At the r2SCAN meta-GGA level, As substituting for Se (next to 3 Bi) in Ca2Bi2Se5 [P-3m1] (5% As) (remark: doubtful: the moment doesn't fit the electron count, so bands are partly filled on this k-mesh) shows a net μ$_{spin}$ per cell of 0.556 μ_B and a largest local magnetic moment (spin contribution) of 0.109 μ_B.
According to r2SCAN+D3(BJ), NbSn2S6 [C2/m] has an electronic density of states near the Fermi level (within about 0.4 eV) of 0.264 states/eV per atom.
According to PET-OMat-S (machine-learned potential), a neutral Ni vacancy (next to 3 Au, 3 Bi, 2 In and 6 Ni) in Ni3AuInBi [P3m1] (36-atom cell, from the pure elements) has a defect formation enthalpy ΔH$_f$ of -0.73 eV.
At the DFT (PBEsol) level, Fr$_2$NiH$_4$ [I4/mmm] shows a volume per atom of 23.0 Å^3/atom.
At the PBEsol+DMFT level, Pb$_2$CuO$_2$F$_2$ [Fmmm] shows a theoretical energy band gap of 0.41 eV.
At the r2SCAN+rVV10 level, an AgCoF$_4$(010) slab [Cmmm] (7.2 Å thick) (remark: not the ground state) shows a CBM depth below vacuum of 6.87 eV.
At the LAK level, ordered PbSe$_{0.375}$Te$_{0.25}$S$_{0.375}$ [P2/m] shows a formation energy per atom of -0.64 eV per atom.
At the HSE06 hybrid DFT level, a scandium-for-niobium substitution (Sc$_\text{Nb}$) (8-fold site) in γ-pentaniobium trisilicide (1 of 20 replaced) shows an electronic density of states near the Fermi level (within about 0.4 eV) of 0.557 states/eV per atom.
According to r2SCAN meta-GGA, Hf$_4$O$_2$N$_3$ [Cm] has a volume per atom of 12.2 Å^3/atom.
According to HISS, a neutral Ag-on-Mg antisite in Mg3Y3AuAgCu [P3] (27-atom cell) has an electronic density of states near the Fermi level (within about 0.4 eV) of 0.633 states/eV per atom.
At the SevenNet-0 (machine-learned potential) level, titanium orthosilicate [P$\bar{4}$2$_1$m] shows a lowest optical phonon frequency at Γ (imaginary shown as negative) of 157.8 cm^-1.
At the DFT (PBEsol) level, a delta-Pd$_2$Al$_3$(10$\bar{1}$0) slab (18.2 Å thick) shows an electronic density of states near the Fermi level (within about 0.2 eV) of 0.292 states/eV per atom.
At the HSE06 hybrid DFT level, a Cs$_4$IrO$_4$(010) slab [C2/m] (13.3 Å thick) shows a largest local magnetic moment (spin contribution) of 1.722 μ_B.
At the DFT-LDA level, BaAl$_2$Ge$_2$ [I4/mmm] (remark: doubtful: it includes the strain energy of another functional's geometry) shows a formation energy per atom of -0.46 eV per atom.
At the DD-RSH-CAM level, a neutral oxygen vacancy (V$_\text{O}$) (next to 1 Al, 2 Ga and 1 Mg) in ordered MgGa$_{1.5}$Al$_{0.5}$O$_4$ [C2/m] (supercell of 28 atoms) shows a theoretical maximum gap around the Fermi energy of 4.109 eV and a theoretical energy gap between occupied and unoccupied states of 4.109 eV.
According to r2SCAN+rVV10, TiPtSeSTe$_2$ [P1] has a theoretical energy band gap of 0.00 eV.
At the SevenNet-0 (machine-learned potential) level, a neutral native cadmium interstitial (Cd$_\text{i}$) in Cd$_2$GeSe$_4$ [I$\bar{4}$] (35-atom cell, chemical potentials of the pure elements) shows a defect formation enthalpy ΔH$_f$ of -0.83 eV.
According to HSE06 hybrid DFT, Ba2SnTe3 [C2/c] has a formation energy per atom of -1.41 eV per atom.
At the r2SCAN meta-GGA level, a neutral barium vacancy (V$_\text{Ba}$) (6-fold site) in Ba$_4$NiO$_6$ [R$\bar{3}$c] (44-atom cell, chemical potentials of the pure elements) shows a defect formation enthalpy ΔH$_f$ of 6.82 eV.
According to DFT (PBEsol), ordered Fr$_2$MgSe$_{0.5}$S$_{1.5}$ [Cm] has a volume per atom of 34.7 Å^3/atom.
According to HSE06 hybrid DFT, a neutral tin vacancy (V$_\text{Sn}$) in AuSnAs [P1] (36-atom cell, chemical potentials of the pure elements) (remark: doubtful: it includes the strain energy of another functional's geometry) has a defect formation enthalpy ΔH$_f$ of 2.16 eV.
According to rVV10, CuGa$_3$AsPTe$_2$ [I2$_1$2$_1$2$_1$] (remark: doubtful: the gap is so narrow that the bands may be crossed or inverted) has a theoretical energy band gap of 0.03 eV.
According to optB88-vdW, a Ti$_4$TaRu(010) slab [C2/m] (6.7 Å thick) (remark: doubtful: it includes the strain energy of another functional's geometry) has a surface energy γ of 2.30 J m-2.
According to DFT (PBEsol), a neutral silicon vacancy (V$_\text{Si}$) (site 1 of 2) in W$_2$TiSi$_2$C$_5$ [P3m1] (supercell of 40 atoms) has an electronic density of states near the Fermi level (within about 0.4 eV) of 0.387 states/eV per atom.